ordered AlSb₀.₂₅As₀.₇₅ (#215), -0.75% biaxial strain in the (001) plane by MACE-MPA-0+D3(BJ) (machine-learned potential) -> elastic strain energy 0.724 meV atom⁻¹, average in-plane stress (σ_xx + σ_yy)/2 (tensile > 0) -0.652 GPa
α-CdSO4 (Pmn21), -4.5% uniaxial strain along [001] by PBE -> elastic strain energy 5.614 meV atom⁻¹, uniaxial tensile stress (negative in compression) -2.847 GPa